Task: estimate the r2SCAN result for a single N-for-O substitution in amorphous-phase InGaZnO4 (O site originally coordinated by Ga (1.86 Å), Zn (1.97 Å) and In (2.21 Å), E_F at the CBM, referenced to ½N2 and ½O2) (remark: a learned potential made the glass; not checked against measurements, and a related check on crystals missed; a single hole may be bound too weakly; one site in one model).
Answer: formation energy at charge 0 4.71 eV

Task: estimate the PBEsol ΔSCF on r²SCAN+rVV10 geometries result for a C atom (bonded to 2 H, and to O and Si of the surface) of intact adsorbed CH2 on OH-terminated α-cristobalite SiO2(101) bearing 4.9 single Si–OH groups per square nanometer (at a coverage of 0.61/nm²) (remark: not checked against measurements; at best metastable, as a reacted form is lower).
Answer: C 1s binding energy shift relative to C bonded to 4 H in gas-phase CH4 0.46 eV

Task: estimate the optB88-vdW//r²SCAN+rVV10 result for the reaction MoCl5 → MoCl4* + Cl* at a full inhibitor layer of butanethiol (bound by BuSH + OH* → C4H9S* + H2O; 3.3 per nm²) on amorphous HfO2 with 6.7 OH/nm² (surface cell area 1.19 nm²) (remark: not checked against measurements; from a constrained structure, not a true saddle; one patch of a glass that a learned potential made).
Answer: apparent activation energy relative to the separated reactants -0.42 eV, energy barrier with respect to the adsorbed state 1.24 eV and shift of the transition-state energy by the inhibitor, inhibited less uninhibited surface, each at its best site 1.94 eV